Simulation summary

compound & space group & method & shear modulus [GPa] & Young's modulus of elasticity [GPa] \\
\hline
NaAl3O6H2 & R-3m & DFT-r2SCAN & 88 & 227 \\
FeTi6SbO16 & C2/m & r2SCAN+U & 116 & 297 \\
Ba4SrRh2Pd2Ge4H5F & Imm2 & DFT-PBEsol & 28 & 72 \\
geversite (PtSb2) & - & r2SCAN+rVV10 & 73 & 182 \\